First-principles data

DFT (PBEsol) gives Nb4AlSiC2 (Pm) (pressurized to 20 GPa) a volume per atom of 12.7 Å³/atom. r2SCAN+D3(BJ)-ATM+SOC gives NbBi2O6 (Pbca) (pressurized to 20 GPa) a theoretical bandgap of 0.00 eV.